Calculated properties

Compound, Symmetry, Case, Theory, Remark, Result
InGa4As2Sb3, R3m, -, r2SCAN+SOC, -, density of states within about 0.2 eV of the Fermi level 0.016 states/eV per atom
Ti2Cr, Cmcm, "+2.4% [010] uniaxial strain, lateral dimensions fixed", r²SCAN, -, "density of states within about 0.2 eV of the Fermi level 1.381 states/eV per atom; energy relative to the unstrained cell 5.329 meV/atom; uniaxial stress, positive in tension 4.468 GPa"
HfNbSi, Ima2, at the lattice parameters of HfWSi, HISS, -, density of states within about 0.2 eV of the Fermi level 0.442 states/eV per atom
BaRh3Sn2, P6/mmm, -, r2SCAN+SOC, "doubtful: the k-mesh, or the interpolation on it, may be too coarse", density of states within about 0.2 eV of the Fermi level 0.311 states/eV per atom